Compound	Symmetry	System	Functional	Remark	Result
hydroxylated α-Al2O3(1-102), with 4.1 terminal OH and 4.1 bridging OH per nm²	-	band of the antisymmetric Si-C stretch of CH3 bonded to Si (mixed with the rock of CH3 bonded to Si; one mode per cell) at the reacting site after the step O-H* + SiMe3(NMe2) → O-SiMe3* + HNMe2, 1.2 nm² cell	r2SCAN+rVV10	not checked against measurements; the product may have lower forms	infrared band strength per cell for out-of-plane polarisation 0.1 km/mol
a bilayer of WSSe (S-W-Se from the bottom) on WSSe (Se-W-S from the bottom) midway between AbA BcB and AbA CaC stacking	-	under a vertical pressure of 1 GPa, sites lettered from the bottom, anions in capitals	optB86b-vdW	not checked against measurements; sensitive to the choice of valence shells	relative enthalpy ΔH with respect to AbA BcB stacking 22.17 meV per unit cell; vdW gap d<sub>vdW</sub> (atomic plane to atomic plane) 3.020 angstrom
Zr at the Rh/β-Si<sub>3</sub>N<sub>4</sub> coincidence phase boundary, (111) plane of Rh against (0001) plane of β-Si<sub>3</sub>N<sub>4</sub>	-	most open Rh site substituted (one solute per 1.56 nm²), 25:3 commensurate cells, misorientation 30°, Si<sub>3</sub>N<sub>4</sub> strains 2% and 2%	r²SCAN	not checked against measurements; an idealized interface, with no sites tried inside the Si3N4	solute segregation energy, referenced to a substitutional site in bulk Rh (negative values favour segregation) -1.19 eV
WC (tungsten monocarbide)	P-6m2, #187	free-standing 0.71 nm thick (0001) film, ordered array of 6.8 hydrogen adatoms per nm² on the upper face of 5 atomic layers ending in tungsten on both sides	r²SCAN	not checked against measurements	E<sub>ads</sub> per H atom (vs. ½ H<sub>2</sub>, negative = exothermic, ZPE excluded) -0.78 eV
the aqueous cleavage of the Al-N bond of AlCl2(H2O)-NHAl(OH)2(H2O) (a cluster model of AlN) by F⁻	-	3 further explicit waters, etchant at 1 mol/L, a path on which the metal first binds the new group	r2SCAN-D4/SMD//B3LYP-D4	this method missed its lab check; the change with temperature is unreliable; the metal has fewer neighbors than in many solids, so may react far more easily than its film; the metal may hold too few waters; ωB97M-V's barriers on metals are below measured ones; forms with a further bridge, which can be much lower, were left out	log₁₀(k<sub>TST</sub>/s⁻¹) per bond (80 °C, [etchant] = 1 M) 5.3
amorphous In-Ga mixed oxide with a molar In-to-Ga ratio of 1:5	-	O atom (bonded to 3 Ga; to 2 Ga without the defect; 3.86 Å from the defect) at interstitial H (charge -1; as a hydroxyl; nearest metals Ga at 2.3 Å, Ga at 2.7 Å, Ga at 2.7 Å, Ga at 2.7 Å and In at 2.8 Å)	HSE06 on r2SCAN geometries	such values missed their lab check; a learned potential made the glass; metals trap two of the electrons, and in HSE06 such forms are almost never as stable as charge +1; includes a lasting rearrangement of the glass	NQCC C_Q for ¹⁷O 4.93 MHz
clean Mo(110) surface	-	Hf atom (bonded to 4 O, and to Mo of the surface) of intact adsorbed Hf(OiPr)4, at a coverage of 0.65/nm²	r2SCAN ΔSCF on r2SCAN+rVV10 geometries	its lab check passed, but had no case like this; its calibration, in a metal, may not carry over; less sure for a transition metal in a compound	Hf 4f7/2 binding energy (referenced to the Fermi level, calibrated to one measured line) 15.31 eV
clean (-111)-oriented monoclinic HfO<sub>2</sub> surface	-	Si atom (bonded to 3 H and N, and to O of the surface) of intact adsorbed SiH3(NiPr2), at a coverage of 0.76/nm²	r2SCAN ΔSCF on r2SCAN+rVV10 geometries	not checked against measurements; at best metastable, as a reacted form is lower	Si 2p3/2 CLS (reference: Si bonded to 3 H and N in SiH<sub>3</sub>(NiPr<sub>2</sub>) gas) -0.69 eV; initial-state Si 2p3/2 core-level binding-energy shift (reference: Si bonded to 3 H and N in gaseous SiH<sub>3</sub>(NiPr<sub>2</sub>)) 0.78 eV; Si 2p3/2 core-level shift, final-state (screening) term, referenced to Si bound to 3 H and N in gaseous SiH<sub>3</sub>(NiPr<sub>2</sub>) -1.47 eV